r2SCAN+rVV10 gives a surface Co atom (bonded to 7 Si, and to Zr of the adsorbate; 0.6 Å below the adsorbate-free surface's top heavy atom; one of 3 alike) beside intact adsorbed ZrCp(NMe2)3 on (111)-oriented CoSi2 with a bare surface ending in the atomic planes Si, Co, Si (coverage 0.91 per nm²) (remark: partly dissociated, with a bond stretched by over 18%) a length of the shortest cobalt–silicon bond of 2.26 angstrom, a largest bonded Co–Si distance of 2.33 angstrom and an interatomic distance of the Co-Zr bond (substrate to adsorbate) of 3.22 angstrom.